formula, system, theory, remark, result
"Cu in bcc Ta at the Σ = 3 symmetric tilt boundary, GB plane (111), rotation axis [1-10]", Γ = 1/0.76 atoms/nm², PBEsol, the same calculation in r2SCAN missed its lab check, "E_seg at the most favorable segregation site, relative to a substitutional site in bulk Ta (negative if bound) -1.26 eV"
a-InGaZnO (In:Ga:Zn = 1:3:6), "Zn atom (bonded to 4 O; 2.71 Å from the defect) at an O vacancy (charge +2; the missing O was bonded to 1 Ga and 2 Zn; nearest metals Zn at 1.8 Å, Ga at 2.4 Å, Zn at 2.5 Å, Zn at 2.7 Å and Ga at 2.8 Å)", LAK on r2SCAN geometries, such values missed their lab check; a learned potential made the glass; includes a lasting rearrangement of the glass, electric quadrupole interaction constant C_Q(⁶⁷Zn) 38.8 MHz